HSEsol predicts that Ag8In [I4/mmm] has a near-Fermi-level density of states (DOS, window half-width ≈ 0.2 eV) of 0.232 states/eV per atom.

MACE-MPA-0 (machine-learned potential) gives IrBaGe [No. 129] an elastic stiffness coefficient c44 of 6.04 GPa, a VRH Poisson's ratio of 0.243, a polycrystalline P-wave velocity of 2.547 km/s, a S-wave velocity of the polycrystalline material of 1.485 km/s and an elastic Debye temperature θ_D of 158.3 K.

r²SCAN predicts that a neutral gold-on-lanthanum antisite defect (AuLa) in Zn₆Au₃La₂ [No. 157] (33-atom cell, from the pure elements) (remark: doubtful) has a formation enthalpy of 2.50 eV.

rVV10 predicts that a neutral selenium-on-molybdenum antisite defect (SeMo) (next to 1 S and 5 Se) in Mo₃W₂S₅Se₅ [No. 8] (30-atom cell, from the pure elements) has a formation enthalpy of 5.02 eV.

r²SCAN gives Zn₂CdSTe₂ [No. 44] a directionally averaged hole effective mass (harmonic mean) of 0.264 mₑ.

PET-OMAD-S (machine-learned potential) gives HfCa₆Se₂S₆ [No. 225] a G_VRH of 31.05 GPa, an isotropic Young's modulus in the Voigt–Reuss–Hill (VRH) scheme of 77.53 GPa, an elastic stiffness coefficient c11 of 110.9 GPa, an elastic stiffness coefficient c12 of 21.60 GPa, an elastic stiffness coefficient c44 of 24.27 GPa and a Γ-point frequency of the computational cell's topmost phonon branch of 303.3 cm^-1.

SG4 gives HfS₂ [No. 227] a volume of 22.0 Å3/atom.

r2SCAN+D3(BJ) predicts that Pd5SnTe2 [Fmmm] has a near-Fermi-level density of states (DOS, window half-width ≈ 0.4 eV) of 0.402 states/eV per atom.

HSE06 predicts that a neutral germanium-site vacancy (VGe) (site 3 of 5) in ordered Sn₀.₂₅Ge₀.₆₂₅Si₀.₁₂₅ [No. 25] (32-atom cell, from the pure elements) (remark: doubtful: it includes the strain energy of another functional's geometry) has a formation enthalpy of 2.88 eV.

rev-vdW-DF2 predicts that a two-dimensional crystal of MoTiS₄ [No. 8] (1 layer) has an ionisation energy of 6.39 eV.

r²SCAN gives a neutral indium-on-tin antisite defect (InSn) in SnIn₄Ag₃ [No. 156] (32-atom cell) (remark: doubtful) a near-Fermi-level density of states (DOS, window half-width ≈ 0.4 eV) of 0.340 states/eV per atom.

HSE06 gives the (100) CuPdMg₃ surface [No. 63] (6.7 Å film) a computed band gap E_g of 0.00 eV.

HSE06 predicts that the (110) PdIrLa₂ surface [No. 225] (10.1 Å film) (remark: doubtful) has a near-Fermi-level density of states (DOS, window half-width ≈ 0.2 eV) of 0.499 states/eV per atom.

r2SCAN+D3(BJ) predicts that arsenic replacing selenium (AsSe) (site 4 of 4) in W₃TaS₄Se₄ [No. 8] (1 in 8) has an energy of substitution of 1.82 eV.

optB86b-vdW predicts that a (001) film of TiGe (about 9 Å thick, with Hf for the outermost Ti) has a work function of 3.90 eV.

r²SCAN gives the (001) Au₃Pd₄ surface [No. 71] (9.9 Å film) a surface energy per unit area of 1.61 J m⁻².

r²SCAN predicts that a neutral scandium-site vacancy (VSc) in HfSc₂B₆ [No. 191] (27-atom cell) has a near-Fermi-level density of states (DOS, window half-width ≈ 0.4 eV) of 0.218 states/eV per atom.

SevenNet-l3i5 (machine-learned potential) gives Ga₂Zn₂N₂SO [No. 6] a ΔE_f of -0.64 eV per atom.

r²SCAN gives a neutral aluminum-site vacancy (VAl) (site 2 of 3) in Al₃InP₂As₂ [No. 6] (32-atom cell, from the pure elements) a formation enthalpy of 4.01 eV.

B3PW91 predicts that Pd₂MnO₆ [No. 162] has a computed band gap E_g of 2.70 eV.

optPBE-vdW gives Zr2PtPdGa2 [P-6m2] (remark: doubtful: it includes the strain energy of another functional's geometry) a ΔE_f of -0.80 eV per atom.

OFR2 predicts that selenium replacing phosphorus (SeP) (9-fold site) in Ru₆CaP₄ [No. 187] (1 in 12) has a near-Fermi-level density of states (DOS, window half-width ≈ 0.4 eV) of 0.552 states/eV per atom.

HSE06 gives PtGdP [No. 187] a near-Fermi-level density of states (DOS, window half-width ≈ 0.2 eV) of 0.228 states/eV per atom, a spin polarization P close to the Fermi level of 10.61 % and a max. atomic spin moment m_s of 7.132 μ_B.

PBEsol gives the (110) surface of MnFeAl2 [Cmcm] (4.1 Å film) a net magnetic moment μ of 1.15 μB per atom.

PET-OMat-S (machine-learned potential) gives a neutral zinc-site vacancy (VZn) (site 2 of 2) in Zn₄AgPd₅ [No. 123] (40-atom cell, from the pure elements) a formation enthalpy of 1.79 eV.

r²SCAN gives the (11-20) surface of Co3AgCu2 [P3m1] (3.8 Å film) a surface energy per unit area of 1.79 J m⁻².

PBEsol predicts that the (100) GaAgMg₂Se₄ surface [No. 121] (6.0 Å film) has a CBM depth below vacuum of 4.37 eV.

PBEsol gives the (001) Al₂Zr₃O surface [No. 213] (3.7 Å film) a work function of 3.48 eV.

HISS predicts that the (001) Pt₂Ru surface [No. 139] (5.8 Å film) (remark: doubtful: it includes the strain energy of another functional's geometry) has a surface energy per unit area of 1.95 J m⁻².

vdW-DF2 predicts that BaB₂HfO₆ [No. 148] has a computed maximum bandgap in the neighbourhood of the Fermi energy of 4.799 eV and a computed energy gap between occupied and unoccupied states of 4.799 eV.

HSE03 predicts that a neutral silicon-site vacancy (VSi) (site 6 of 6) in SnSi₃C [No. 160] (40-atom cell) has a near-Fermi-level density of states (DOS, window half-width ≈ 0.4 eV) of 0.119 states/eV per atom.

PBEsol gives magnesium replacing strontium (MgSr) in RhSrBaGe [No. 160] (1 in 7) a near-Fermi-level density of states (DOS, window half-width ≈ 0.4 eV) of 0.891 states/eV per atom.